Cd5Zn2Se7 (space group Cm), selenium-site sulfur (site 1 of 7), 1 out of 21 | HSE06 | substitution energy -0.06 eV
Pt3Ni5Ge3Si5 (space group Cm), Co substituting for Ni (next to 3 Ge, 3 Ni, 1 Pt and 3 Si), 1 in 10 | r²SCAN+rVV10 | density of states within about 0.4 eV of the Fermi level 0.299 states/eV per atom
Rb2TeCl4Br2 (space group I4/mmm) | r2SCAN | volume 32.3 Å³ per atom
Mg4AuCu (space group I422), neutral antisite magnesium on the copper sublattice, pure-element reservoirs, 48-atom supercell | r2SCAN | formation energy 0.62 eV
Nb5Au2 (space group I4/mmm), neutral Nb vacancy (next to 14 Nb), 35-atom cell | vdW-DF2 | density of states within about 0.4 eV of the Fermi level 0.990 states/eV per atom
FePd3 (space group R-3m) | r²SCAN+rVV10 | volume 14.2 Å³ per atom
Zr2Pt2TeS2Se5 (space group Pm) | MS0 | density of states within about 0.4 eV of the Fermi level 0.122 states/eV per atom
Sc4IrCu2In (space group R-3m), (11-20) surface, 9.3 Å film | HSE06 | theoretical band gap 0.00 eV
germanium dioxide (space group Pna21), (010) facet, 10.8 Å slab | HSEsol (remark: doubtful: it includes the strain energy of another functional's geometry) | surface energy 1.64 J/m²
Y4N2STeSe (space group Cm) | WC | hole mass (harmonic mean over directions) 0.398 m_e
pyrite-type palladium diselenide, palladium-site indium, 1 out of 8 | HSE06 | theoretical gap between filled and empty levels 0.000 eV
Rb2HgGeSe4 (space group I-4), (100) facet, 11.6 Å slab | N12-SX | theoretical band gap 2.20 eV